Computed values

Formula  Symmetry  System  Method  Remark  Workfunction [eV]
PtNbS2Se2  Pm, No. 6  two-dimensional crystal, 1 layer thick  r²SCAN+D3(BJ)  doubtful  5.15
NbW  P4/nmm  (100) surface, 11.3 Å film  LDA  -  4.80
Ga5Co2Ba  Immm, No. 71  (100) surface, film 4.0 angstroms in thickness  PBEsol  -  3.11
Ni8PtCo4  C2/m, No. 12  (100) surface, film 3.9 angstroms in thickness  PBEsol  -  4.52
Ni2LaBaAs2  P-3m1, No. 164  (11-20) surface, film 8.2 angstroms in thickness  r2SCAN  -  3.24
TaScN2  P63/mmc, No. 194  (11-20) surface, film 4.6 angstroms in thickness  r2SCAN  -  3.51
Al2NiTi  -  slab cut parallel to the (001) plane, about 12 Å thick, orientation given in the ordered crystal's axes, with silver in place of the outermost aluminum  PBEsol  -  4.28
Sn2Se3  R-3m  sheet, 2 layers  mTASK  -  4.81
Cu3NiCo  R3m, No. 160  (11-20) surface, film 7.4 angstroms in thickness  r²SCAN+rVV10  -  4.48
AgY2Se  Cmcm, No. 63  (001) surface, film 8.3 angstroms in thickness  MS-PBEl  -  3.09
Al2Fe8Si  C2/m, No. 12  (100) surface, film 10.0 angstroms in thickness  PBEsol  -  4.14
TaVCSe2  P3m1, No. 156  two-dimensional crystal, layer count 2  HSE06+D3(BJ)  doubtful  4.87
PtIr2Ti3  -  slab cut parallel to the (101) plane, ~11 Å slab cut parallel to {301} of the tetragonal parent structure, with Co occupying the outermost Ir sites  vdW-DF2  -  4.56
Ca3Al2Si2  Immm  (100) surface, 10.2 Å film  HSE12  -  4.03
LaCaS2  P4/mmm, No. 123  (110) surface, film 17.2 angstroms in thickness  HSE06  -  1.86
potassium hexabromoiridate(IV) (K2IrBr6)  C2/m, No. 12  (001) surface, film 11.9 angstroms in thickness  LDA  -  5.74
IrFeLaSi2  I-4m2, No. 119  (100) surface, film 12.2 angstroms in thickness  HSE06  doubtful  3.76
Sc4CS3  I4/mmm, No. 139  (100) surface, film 12.6 angstroms in thickness  r2SCAN  -  2.75
AuTiZr2  P4/mmm, No. 123  (110) surface, film 8.8 angstroms in thickness  vdW-DF  -  3.28
SnTiZr  P-62m, No. 189  (10-10) surface, film 12.9 angstroms in thickness  HSE06  -  3.74
HgSbAs  R3m, No. 160  (11-20) surface, film 3.9 angstroms in thickness  TM  -  4.54
Co3IrRu  -  slab cut parallel to the (010) plane, about 7 Å thick, orientation given in the ordered crystal's axes, with manganese in place of the outermost cobalt  PBEsol  doubtful  4.64
Zn5Ni2La  -  slab cut parallel to the (010) plane, about 7 Å thick, orientation given in the ordered crystal's axes, with magnesium in place of the outermost zinc  PBEsol  -  3.23
ZnScMg2  I4/mmm, No. 139  (100) surface, film 11.3 angstroms in thickness  PBEsol  -  3.69
Ga2CoMg  -  slab cut parallel to the (010) plane, about 7 Å thick, orientation given in the ordered crystal's axes, with tin in place of the outermost gallium  LDA  -  4.62
V3AsN  Cmcm  (110) surface, 8.8 Å film  HSE06  -  3.90
CsK2Au2  -  (100) film, about 10 Å thick (on the ordered crystal's own axes)  PBEsol  -  2.11
ZnCaGe  P63/mmc, No. 194  (11-20) surface, film 6.4 angstroms in thickness  HSE06  -  4.08
In2Hf  -  slab cut parallel to the (001) plane, t ≈ 13 Å, outermost In atoms replaced with Al  rev-vdW-DF2  -  4.15
AlCo2Zr2  P4/mbm, No. 127  (100) surface, film 13.7 angstroms in thickness  PBEsol  -  3.61
Sn4CuNiCa2  Amm2, No. 38  (010) surface, film 4.4 angstroms in thickness  LDA  -  3.72
WVTi  P4/nmm, No. 129  (100) surface, film 7.7 angstroms in thickness  LDA  -  3.30